Computed values

Calculations on a Seᵢ⁰ center in AsPd₂Se (P2₁/c, No. 14) (pure-element reservoirs, 32-atom supercell) with optB88-vdW (remark: doubtful: it includes the strain energy of another functional's geometry) yield a defect formation energy of 2.47 eV.
Calculations on an Ag_Nb center (site 2 of 2) in β-NbPt₃ (1 out of 8) with PBEsol yield a density of states N(E) averaged over approximately E_F ± 0.4 eV of 0.632 states/eV per atom.